DFT results

- SiO2 (amorphous, 4.1 surface OH per nm²), surface O atom (bonded to Si, and to Hf of the adsorbate; 0.5 Å below the adsorbate-free surface's top heavy atom; one of 2 alike) beside the adsorbed product of the step O-H* + O-HfI3* → (O)2HfI2* + HI (earlier: HfI4 binds at O-H and loses I as HI), surface coverage 0.69 nm⁻²: r²SCAN on r²SCAN+rVV10 geometries (remark: one small patch, and a learned potential made the glass; the surface is metastable, as it has a lower form; the product may have lower forms) ground-state QTAIM charge of O -1.40 e, q_Bader(O) with the core hole (hole charge included) -0.81 e, range (max − min) of O 1s shifts over like atoms in the initial-state approximation 0.12 eV